| Compound | Space group | System | Method | Remark | Result |
|---|---|---|---|---|---|
| CoCp(CO)2 adsorbed on β-Si3N4(0001) with 6.0 F and 6.0 NH per nm² | - | 0.67 intact molecules per nm² | HSE06-D3//r2SCAN+rVV10 | not checked against measurements | adsorption energy (negative if bound) -0.63 eV |
| Si | Fd-3m | C interstitial at the 30° Shockley partial dislocation, Burgers vector 1/6⟨112⟩, line along ⟨110⟩, glide plane (111), core structure: glide set, with its core atoms paired along the line, one defect per 15.4 Å of line | HSE06 on r2SCAN geometries | the same calculation in r2SCAN missed its lab check | binding energy to the dislocation in charge state 0 (positive = attractive) 1.58 eV |